- Sc$_3$InN$_4$ (010) surface (space group C2/m), thickness t = 4.9 Å: DFT-PBE surface energy 2.5 J/m²
- lead sulfide (space group I4/mmm), Sb on the Pb site, doped with 25% antimony and biaxially strained by -0.5% in the (001) plane: DFT-PBEsol theoretical gap between filled and empty levels 0.000 eV